- GeS₂ [#43], tellurium incorporated on the germanium sublattice (site 2 of 2), 1 in 12: GAM (remark: doubtful: it includes the strain energy of another functional's geometry) energy of substitution 2.15 eV
- ZrSe3 [P21/m], W substituting for Zr, 1 in 12: r2SCAN+rVV10 (remark: doubtful: the k-mesh, or the interpolation on it, may be too coarse) energy of substitution 4.51 eV
- Cu₃Sr₂O₅ [#65], indium incorporated on the strontium sublattice, 1 in 8: PET-OMAD-S (machine-learned potential) energy of substitution 3.46 eV
- InPdCa [#157], lithium incorporated on the palladium sublattice (next to 3 Ca and 6 In), 1 in 9: HSE06 energy of substitution 1.49 eV
- In2Ga5P2As5 [P1], Ge substituting for In (next to 4 As), 1 in 4: HSE06 (remark: doubtful: it includes the strain energy of another functional's geometry) energy of substitution 1.50 eV
- D03 GaFe₃, nickel incorporated on the gallium sublattice, 1 in 8: PET-OMat-S (machine-learned potential) energy of substitution 0.61 eV
- Pd₄CaP₂ [#136], lanthanum incorporated on the calcium sublattice, 1 in 4: r2SCAN energy of substitution -0.75 eV
- TlSe-type GaInTe₂ [#140], rhodium incorporated on the gallium sublattice, 1 in 8: SCAN+rVV10 (remark: doubtful: it includes the strain energy of another functional's geometry) energy of substitution 1.39 eV